Computed values

With PBEsol ΔSCF on r2SCAN geometries, we obtain for the point defect B(i) in monoclinic hafnium dioxide (charge -1, atom: O with 1 B at 1.41 Å and 3 Hf at 2.12 to 2.27 Å, 1.4 Å from the defect) (remark: such values missed their lab check) a core-level O 1s binding-energy shift (relative to the same site in the perfect crystal) of 1.56 eV and a core-level O 1s binding-energy shift (relative to the mean over O's sites in the perfect crystal) of 1.32 eV.

With HSE06 on r2SCAN+rVV10 geometries, we obtain for Al0.75Sc0.25N (wurtzite), Ca content 4.17% and Zr content 4.17% of cation sites (zero stress, single Al32Sc12Zr2Ca2N48 SQS, lowest-energy unconstrained switching path found, 48 f.u. reversed) (remark: not checked against measurements) a switching barrier of 61.1 meV per formula unit.